Computed values

When the (11-20) surface of CsTlTe in P3m1 (9.9 Å film) is calculated with TASK, the ionization potential (IP) is 3.41 eV.

When a (100)-oriented slab of BaCdBiF (with a thickness of about 9 Å, orientation given in the ordered crystal's own axes) is calculated with hybrid DFT (HSE06), the ionization potential (IP) is 3.14 eV.

We ran HISS on a (100)-oriented surface of AgZn2AlSe4 in No. 121 (film 8.6 angstroms in thickness) and found that its ionization potential (IP) is 6.66 eV.

When a (010)-oriented surface of ordered Sn0.5Ge0.25Si0.25 in No. 40 (d_slab = 12.1 Å, hydrogen termination) is calculated with hybrid DFT (HSE06), the ionization potential (IP) is 4.59 eV.

We ran hybrid DFT (HSE06) on the (11-20) surface of TiSiC2 in P3m1 (8.1 Å film) and found that its ionization potential (IP) is 4.71 eV.

We ran optPBE-vdW on a freestanding sheet of Sn4PtS5Se5 in No. 8 (1-layer) (remark: doubtful) and found that its ionization potential (IP) is 6.13 eV.

When a (11-20)-oriented surface of NaLi2LaP2 in No. 164 (film 6.4 angstroms in thickness) is calculated with optB88-vdW, the ionization potential (IP) is 3.66 eV.

When the (010) surface of LiLa2O3H in Immm (3.7 Å film) is calculated with N12-SX, the ionization potential (IP) is 5.23 eV.